r2SCAN+rVV10 gives the CdAlSbTe (010) surface [#31] a VBM depth below vacuum of 5.01 eV.